First-principles data

According to MS-B86bl, N_S in ordered Cs2S0.5Se0.5 (R-3m) (1 out of 4) (remark: doubtful: it includes the strain energy of another functional's geometry) has a ΔE_sub of 5.52 eV.
At the HSE06 level, Ti_Mo (site 1 of 2) in alpha-nickel molybdate (1 out of 4) shows a unit cell dimension a of 9.283 Å, a lattice constant b of 8.730 Å, a c of 7.657 Å, a doped-site bond distance d_avg, averaged over the 4 nearest neighbours of 1.868 Å and a volumetric strain based on volume per atom of -3.587 %.
At the r2SCAN level, TiPd7(100) surface (I4/mmm) (film 5.8 angstroms in thickness) shows an average nearest-neighbour interatomic distance of 2.673 Å, a geometric slab thickness excluding atomic radii of 4.002 Å and a min. internuclear distance of 2.592 Å.
At the HSE06 level, Al_Si in Ti4Si2CN (P-3m1) (1 out of 8) shows a DOS near E_F (about ±0.4 eV) of 0.319 states/eV per atom.
According to HSE06, Au substituting for As in Cu3AsS4 (P-43m) (1 in 4) has a ΔE_sub of 2.45 eV.
At the HSE06 level, ScAuZnAl(110) surface (F-43m) (film 9.1 angstroms in thickness) shows a work function φ of 4.13 eV.
According to AM05, CuAl11(100) surface (C2/m) (film 21.7 angstroms in thickness) (remark: doubtful: it includes the strain energy of another functional's geometry) has a surface formation energy of 0.99 J/m².
At the HISS level, K2MgH3F (Immm) shows an electron band mass of 0.53 m0.